DFT results

At the TASK level, Hf_Y in monoclinic KYSiS4 (space group P21) (sublattice concentration 1/4) shows a total spin magnetic moment of the cell of 1 μ_B and a largest atomic spin magnetic moment of 0.651 μ_B.
At the PET-OMat-S (machine-learned potential) level, cubic Hf2Co6B (space group Fm-3m) shows a Hill shear modulus of 99.91 GPa, a Young's modulus (Voigt–Reuss–Hill average) of 256.8 GPa, a C11 of 324.7 GPa, a C12 of 136.1 GPa, a C44 of 103.8 GPa and a Poisson's ratio (Voigt–Reuss–Hill average) of 0.285.
According to DFT-r2SCAN, orthorhombic ordered Mg0.5Hg0.5S (space group Pmc21) has an effective mass of electrons of 0.20 m_0.
According to DFT-PBEsol, Rh_Co (site 1 of 2) in tetragonal Sc4FeCo3 (space group I4/mmm) (sublattice concentration 1/12) has a substitution energy of -1.19 eV.
At the DFT-HSE06 level, neutral Va_Te (site 2 of 8) in rhombohedral ordered Cd0.375Zn0.625Te (space group R3m) (48-atom host supercell, chemical potentials taken from the elemental phases) shows a defect formation energy of 3.04 eV.
At the r²SCAN+rVV10 level, Ba2CdBi2 (space group Cmc21) shows an E_form of -0.95 eV atom⁻¹.
According to DFT-PBEsol, Ta_Hf in orthorhombic CuBiHfS4 (space group Imma) (sublattice concentration 1/4) has a substitution energy of 1.89 eV.
At the PET-MAD-S 1.6 (machine-learned potential) level, neutral Va_In in cubic Ti3In (space group Pm-3n) (titanium-rich, 32 atoms/cell) shows a defect formation energy of 2.38 eV.
According to r²SCAN+rVV10, Si_Ru in tetragonal RuAl2 (space group I4/mmm) (sublattice concentration 1/9) has a theoretical gap between the highest occupied and lowest unoccupied levels of 0.000 eV.
At the r²SCAN+rVV10 level, Al_In in rhombohedral Ti3InS6 (space group R-3) (sublattice concentration 1/4) shows a substitution energy of -0.33 eV.
According to DFT-HSE06, Sn substituting for Pb in Ti6Pb2O (space group P-3m1) (1 in 6) has a substitution energy of -0.88 eV.
According to GW (G0W0 from HSE06), tetragonal Ag2HgSiS4 (space group I-42m) has a theoretical band-gap energy of 1.81 eV.
According to DFT-r2SCAN, a neutral La vacancy in LaRu2Ga3 (space group P6/mmm) (36-atom cell) has a near-Fermi-level density of states (DOS, window half-width ≈ 0.4 eV) of 0.738 states/eV per atom.
According to r²SCAN0, Y_Sr in monoclinic SrV2O5 (space group P21/m) (sublattice concentration 1/4) (remark: doubtful) has a total spin magnetic moment of the cell of 0.000 μ_B and a largest atomic spin magnetic moment of 1.267 μ_B.
At the DFT-PBEsol level, neutral Ta_Fe in cubic Ta2Fe6B (space group Fm-3m) (36 atoms/cell) shows a near-Fermi-level density of states (DOS, window half-width ≈ 0.4 eV) of 1.075 states/eV per atom and a largest atomic spin magnetic moment of 0.000 μ_B.
According to PBEsol+DMFT, a neutral O vacancy (site 8 of 12) in V5O12 (space group P1) (34-atom cell) has a largest long-lived d-shell local moment in the paramagnetic state of 0.928 μ_B and a largest instantaneous d-shell magnetic moment of 1.607 μ_B.
According to DFT-PBEsol, the orthorhombic Pb2CdSeTe2(0 1 0) surface (space group Imm2) (film thickness 6.2 Å) has an ionization energy of 4.45 eV.
At the DFT-HSE06 level, hexagonal CaPtAs (space group P-6m2) shows a near-Fermi-level density of states (DOS, window half-width ≈ 0.4 eV) of 0.344 states/eV per atom.
At the DFT-r2SCAN level, the hexagonal CrPd3Cu3(0001) surface (space group P63/m) (film thickness 8.8 Å) (remark: not the ground state) shows a work function Φ of 4.84 eV.
At the TM level, neutral H_i in tetragonal ordered Ba0.75Sr0.25Mg (space group P4/mmm) (32 atoms/cell) shows a near-Fermi-level density of states (DOS, window half-width ≈ 0.4 eV) of 0.976 states/eV per atom.
At the DFT-PBEsol level, Hg substituting for Cu in CuH (space group P63mc) (1 in 18) shows a substitution energy of 1.49 eV.
According to DFT-r2SCAN, Ca_In (site 1 of 2) in c-In2O3 (sublattice concentration 1/16) has a theoretical largest energy gap near the Fermi level of 1.853 eV and a theoretical gap between the highest occupied and lowest unoccupied levels of 0.000 eV. In experiments on undoped In2O3 (bixbyite, Ia-3), the optical gap is 3.71 eV.
According to DFT-r2SCAN, Sb substituting for Mg in Ca2MgS3 (space group P-3m1) (1 in 4) (remark: doubtful: the moment doesn't fit the electron count, so bands are partly filled on this k-mesh) has a total spin magnetic moment of the cell of 0.739 μ_B and a largest atomic spin magnetic moment of 0.226 μ_B.
At the DFT (LDA) level, the trigonal Hf2Ni3CuAl2(11-20) surface (space group P3m1) (film thickness 4.1 Å) shows a theoretical band-gap energy of 0.00 eV.
According to DFT-HSE06, the tetragonal NiCu3(1 0 0) surface (space group I4/mmm) (film thickness 3.6 Å) (remark: doubtful: it includes the strain energy of another functional's geometry) has a surface formation energy of 1.64 J m⁻².
At the DFT-r2SCAN level, the (110) surface of Nb8Ir (space group I4/mmm) (6.8 Å film) shows a work function Φ of 4.58 eV.
At the DFT-PBEsol level, H_O in pyrite IrO2 (6.25% H doping) shows a near-Fermi-level density of states (DOS, window half-width ≈ 0.4 eV) of 0.586 states/eV per atom.
At the vdW-DF-cx level, the tetragonal Rh2In2Sn(1 0 0) surface (space group P4/mbm) (film thickness 3.5 Å) (remark: doubtful: it includes the strain energy of another functional's geometry) shows a surface formation energy of 1.49 J m⁻².
According to r²SCAN+rVV10, a freestanding sheet of trigonal Mg2Ga2S2Se3 (space group P-3m1) (1 layer thick) has an ionization energy of 5.13 eV.
At the vdW-DF-C09 level, the orthorhombic ordered Mg0.75Zn0.25O(1 0 0) surface (space group Imm2) (film thickness 8.7 Å) shows an ionization energy of 5.11 eV.
At the PET-OMat-S (machine-learned potential) level, monoclinic Co2NiPtCu6 (space group Pm) shows a transverse sound velocity vt of the polycrystalline aggregate of 2.494 km/s and a Debye temperature from elastic constants of 364.1 K.
At the DFT-PBEsol level, tetragonal La3Cu2 (space group I4/mmm) shows a near-Fermi-level density of states (DOS, window half-width ≈ 0.2 eV) of 1.112 states/eV per atom.